- ScAu2Zn2Ga (10-10) [P-3m1, No. 164], film 11.6 angstroms in thickness: r2SCAN meta-GGA density of states within about 0.2 eV of the Fermi level 0.374 states/eV per atom
- Ba3Ga2, (110) film, about 12 Å thick: r2SCAN meta-GGA density of states within about 0.2 eV of the Fermi level 0.800 states/eV per atom
- YHf2Rh3 [P4/mmm, No. 123]: r²SCAN+SOC density of states within about 0.2 eV of the Fermi level 0.738 states/eV per atom
- Zr3S (100) [I-4, No. 82], film 10.7 angstroms in thickness: r2SCAN meta-GGA density of states within about 0.2 eV of the Fermi level 0.967 states/eV per atom